{"formula": "an O vacancy in a stack of monoclinic HfO2(010) between TiN(001) electrodes with 7.5 more O per nm²", "case": "4.5 Å from the electrode's outer plane at interface 2, in the monoclinic HfO2, at a site bonded to 4 Hf, 9.4×10¹³ per cm²", "xc": "DFT (r2SCAN)", "remark": "one site in one model", "number of Bader electrons that the electrode gains from the defect": 0.76, "shortest distance across the vacancy, Hf-Hf [Å]": 3.61}
{"formula": "F on O's site in a stack of monoclinic HfO2(001) between Ti3AlC(001) electrodes", "case": "5.4 Å from the electrode's outer plane at interface 1, in the monoclinic HfO2, at a site bonded to 3 Hf, 7.5×10¹³ per cm²", "xc": "LAK", "remark": "one site in one model; unstable Bader basins", "number of Bader electrons that the electrode gains from the defect": 0.15, "Bader charge of the F atom [e]": -0.83}
{"formula": "Al site occupied by Sc in a stack of amorphous Al2O3 between two Mo(110) contacts with an extra 6.2 O per nm²", "case": "2.4 Å from the electrode's outermost atomic layer at interface 1, bonded to 5 O, 8.9×10¹³ cm⁻²", "xc": "DFT-PBEsol", "remark": "one site in one model", "number of Bader electrons that the electrode gains from the defect": 0.04, "Bader charge of the Sc atom [e]": 1.93}
{"formula": "interstitial O in a stack of amorphous HfO2 and amorphous SiO2 between TiN(001) electrodes with 1.7 more O per nm²", "case": "4.2 Å from the electrode's outer plane at interface 1 (with the amorphous HfO2), in the amorphous HfO2, 8.6×10¹³ per cm²", "xc": "LAK", "remark": "one site in one model; the defect moves or rebonds away from this site", "number of Bader electrons that the electrode gains from the defect": -0.93, "Bader charge of the O atom [e]": -1.31}